DFT results

[r²SCAN+rVV10] polar orthorhombic HfO2 (space group 29) with cation-site Sr at 3.12% and compensating O vacancies on 1.56% of the O sublattice, (001) film with εxx = εyy = -1% in the film plane, one Hf31SrO63 SQS supercell, homogeneous reversal via space group Pbcm, O atoms traversing the cation planes: average anion displacement relative to the cations = 0.676 Å, path-averaged Z* per anion = -2.01 e
[r²SCAN+rVV10] polar orthorhombic Hf0.5Zr0.5O2 (space group 29) with cation-site Lu at 6.25% and compensating O vacancies on 1.56% of the O sublattice, zero external stress, one special quasi-random Hf15Zr15Lu2O63 cell, domain-wall-free switching with interchange of the spacer and polar layers: average anion displacement relative to the cations = 0.537 Å, path-averaged Z* per anion = -1.96 e
[r²SCAN+rVV10] anion-doped polar o-ZrO2 with 3.12% of the anion sites occupied by N and 1.56% of the O sites vacant as charge compensation, free of stress, Zr32O61N2 per cell, coherent 180° polarization switching through the tetragonal (t) phase: average anion displacement relative to the cations = 0.533 Å, path-averaged Z* per anion = -1.98 e
[r²SCAN+rVV10] polar orthorhombic Hf0.5Zr0.5O2 (space group 29) with cation-site Ca at 3.12% and compensating O vacancies on 1.56% of the O sublattice, (001) epitaxial film, biaxial strain of -3%, alloy modelled by one Zr16Hf15CaO63 SQS, spatially uniform switching via a tetragonal structure: average anion displacement relative to the cations = 0.567 Å, path-averaged Z* per anion = -2.07 e
[r²SCAN+rVV10] lutetium-doped wurtzite AlN (33.3% of cation sites), (0001)-oriented film at +1% epitaxial strain, biaxial, one Al32Lu16N48 special quasirandom structure, uniform switching through the hexagonal layered (h-BN-type) phase: average anion displacement relative to the cations = 1.035 Å, path-averaged Z* per anion = -3.04 e
[r²SCAN+rVV10] lanthanum-doped wurtzite Al0.75Sc0.25N (8.33% of cation sites), (0001)-oriented film at +3% epitaxial strain, biaxial, one Al32Sc12La4N48 special quasirandom structure, uniform switching through the hexagonal layered (h-BN-type) phase: average anion displacement relative to the cations = 0.921 Å, path-averaged Z* per anion = -3.08 e
[r²SCAN+rVV10] polar orthorhombic ZrO2 (space group 29) with cation-site Nd at 6.25% and compensating O vacancies on 1.56% of the O sublattice, zero external stress, one special quasi-random Zr30Nd2O63 cell, domain-wall-free switching with interchange of the spacer and polar layers: average anion displacement relative to the cations = 0.514 Å, path-averaged Z* per anion = -1.97 e
[r²SCAN+rVV10] polar orthorhombic (Pca21) ZrO2 with In on 6.25% of the cation sites and Ta on 6.25% of the cation sites, zero external stress, one special quasi-random Zr28In2Ta2O64 cell, domain-wall-free switching with interchange of the spacer and polar layers: average anion displacement relative to the cations = 0.573 Å, path-averaged Z* per anion = -1.97 e
[r²SCAN+rVV10] polar orthorhombic (Pca21) Hf0.25Zr0.75O2, stress-free, one quasi-random Zr24Hf8O64 cell, uniform polarization reversal through the tetragonal structure: average anion displacement relative to the cations = 0.575 Å, path-averaged Z* per anion = -1.96 e
[r²SCAN+rVV10] polar orthorhombic (Pca21) ZrO2 with Ga on 3.12% of the cation sites and Ta on 3.12% of the cation sites, zero external stress, one special quasi-random Zr30GaTaO64 cell, domain-wall-free switching with interchange of the spacer and polar layers: average anion displacement relative to the cations = 0.547 Å, path-averaged Z* per anion = -1.97 e
[r²SCAN+rVV10] polar orthorhombic (Pca21) ZrO2 with In on 12.5% of the cation sites and Nb on 12.5% of the cation sites, stress-free, one Zr24In4Nb4O64 SQS, homogeneous ferroelectric reversal, oxygen shifting across the cation planes via the Pbcm phase: average anion displacement relative to the cations = 0.703 Å, path-averaged Z* per anion = -2.02 e
[r²SCAN+rVV10] polar orthorhombic HfO2 (space group 29) with cation-site Mg at 3.12% and compensating O vacancies on 1.56% of the O sublattice, film orientation (111), biaxial strain -3%, one Hf31MgO63 SQS, switching path: uniform, polar ↔ spacer layer swap: average anion displacement relative to the cations = 0.583 Å, path-averaged Z* per anion = -1.96 e
[r²SCAN+rVV10] indium-doped wurtzite GaN (33.3% of cation sites), (0001)-oriented film at 0% epitaxial strain, biaxial, one Ga32In16N48 special quasirandom structure, uniform switching through the hexagonal layered (h-BN-type) phase: average anion displacement relative to the cations = 1.310 Å, path-averaged Z* per anion = -2.97 e
[r²SCAN+rVV10] polar orthorhombic (Pca21) HfO2 with Al on 6.25% of the cation sites and compensating vacancies on 1.56% of the O sites, with the dopants filling adjacent cation planes in turn, normal to the polar phase's b axis, stress-free, Hf30Al2O63 cell, uniform polarization reversal with the polar and spacer layers swapping roles: average anion displacement relative to the cations = 0.480 Å, path-averaged Z* per anion = -1.94 e
[r²SCAN+rVV10] polar orthorhombic (Pca21) HfO2 with Sc on 3.12% of the cation sites and Nb on 3.12% of the cation sites, no applied stress, one quasirandom Hf30ScNbO64 supercell, single-domain homogeneous reversal by way of the T phase (P4_2/nmc): average anion displacement relative to the cations = 0.571 Å, path-averaged Z* per anion = -1.95 e
[r²SCAN+rVV10] ZrO2:Ce (Pca2₁, Ce on 6.25% of cation sites), (001) epitaxial film, biaxial strain of +1%, alloy modelled by one Zr30Ce2O64 SQS, spatially uniform switching via a tetragonal structure: average anion displacement relative to the cations = 0.536 Å, path-averaged Z* per anion = -1.92 e
[r²SCAN+rVV10] polar orthorhombic HfO2 (space group 29) with cation-site Y at 12.5% and compensating O vacancies on 3.12% of the O sublattice, zero external stress, one special quasi-random Hf28Y4O62 cell, domain-wall-free switching with interchange of the spacer and polar layers: average anion displacement relative to the cations = 0.479 Å, path-averaged Z* per anion = -1.96 e
[r²SCAN+rVV10] polar orthorhombic HfO2 (space group 29) with cation-site In at 12.5% and compensating O vacancies on 3.12% of the O sublattice, no applied stress, one quasirandom Hf28In4O62 supercell, single-domain homogeneous reversal by way of the T phase (P4_2/nmc) (remark: the tetragonal structure is no minimum here, so the path may pass by others): average anion displacement relative to the cations = 0.474 Å, path-averaged Z* per anion = -1.95 e
[r²SCAN+rVV10] polar orthorhombic (Pca21) Hf0.5Zr0.5O2 with Y on 3.12% of the cation sites, Ga on 3.12% of the cation sites and compensating vacancies on 1.56% of the O sites, stress-free, one quasi-random Hf15Zr15YGaO63 cell, uniform polarization reversal with the polar and spacer layers swapping roles: average anion displacement relative to the cations = 0.522 Å, path-averaged Z* per anion = -1.96 e
[r²SCAN+rVV10] polar orthorhombic (Pca21) HfO2 with Al on 3.12% of the cation sites and Ta on 3.12% of the cation sites, stress-free, one quasi-random Hf30AlTaO64 cell, uniform polarization reversal with oxygen crossing the cation planes, through Pbcm: average anion displacement relative to the cations = 0.712 Å, path-averaged Z* per anion = -2.04 e
[r²SCAN+rVV10] polar orthorhombic ZrO2 (space group 29) with cation-site Co at 6.25% and compensating O vacancies on 3.12% of the O sublattice, zero external stress, one special quasi-random Zr30Co2O62 cell, domain-wall-free switching with interchange of the spacer and polar layers: average anion displacement relative to the cations = 0.502 Å, path-averaged Z* per anion = -1.98 e
[r²SCAN+rVV10] calcium-doped wurtzite ZnO (8.33% of cation sites), 0 GPa, one Zn44Ca4O48 quasirandom supercell, spatially uniform +P to −P switching through P6_3/mmc: average anion displacement relative to the cations = 1.213 Å, path-averaged Z* per anion = -2.00 e
[r²SCAN+rVV10] polar orthorhombic (Pca21) HfO2 with Al on 6.25% of the cation sites and Ta on 6.25% of the cation sites, no applied stress, one quasirandom Hf28Al2Ta2O64 supercell, single-domain homogeneous reversal by way of the T phase (P4_2/nmc) (remark: the tetragonal structure is distorted): average anion displacement relative to the cations = 0.516 Å, path-averaged Z* per anion = -1.95 e
[r²SCAN+rVV10] polar orthorhombic (Pca21) Hf0.5Zr0.5O2 with Fe on 18.8% of the cation sites and compensating vacancies on 4.69% of the O sites, stress-free, one quasi-random Hf13Zr13Fe6O61 cell, uniform polarization reversal through the tetragonal structure (remark: an electronic state is unsure; the tetragonal structure is no minimum here, so the path may pass by others): average anion displacement relative to the cations = 0.483 Å, path-averaged Z* per anion = -1.94 e